At the DFT (r2SCAN) level, LiSi2As3 in Cmc21 (temperature: 300, grain: 50) shows a lattice thermal conductivity along c at 300 K by the Boltzmann equation in r2SCAN of 16.12 W/(m K) and a share of the lattice thermal conductivity in r2SCAN at 300 K that is left in grains of 50 nm of 37 %.
At the DFT (r2SCAN) level, Ca3O12Ti3Y2 in Ia-3d (temperature: 300) shows a lattice thermal conductivity along c at 300 K by the Boltzmann equation in r2SCAN of 2.19 W/(m K).